AlIn4P2Sb3 (C2), +1.8% shear, axes [001] and [010] | r2SCAN meta-GGA | CBM effective mass: 0.05 m0
As4Se2S3 (C2/c) | rev-vdW-DF2 | CBM effective mass: 0.54 m0
TaCoSi (R-3m) | HSE06 hybrid DFT | CBM effective mass: 2.60 m0
β-oxygen (R-3m), biaxially strained by +2% in the (0001) plane, cell otherwise fixed | DFT-LDA | CBM effective mass: 2.59 m0
Bi2PtCs2 (Cmcm) | r2SCAN meta-GGA | CBM effective mass: 0.27 m0
C16H16N2Se4 (P-1) | rVV10 | CBM effective mass: 2.30 m0
ScOI (P2/c), on the lattice of FeOI | rVV10 | CBM effective mass: 1.28 m0
Si2H7NS (Cc) | rVV10 | CBM effective mass: 0.58 m0